Calculated properties

* Y-Ti-Co compound Y4TiCo5 [P4/mmm]: r²SCAN magnetic moment on the titanium atom -0.71 μ_B
* LiAgCuCl4 (lithium silver copper chloride) [Imma]: r2SCAN+U ΔHf -1.05 eV atom⁻¹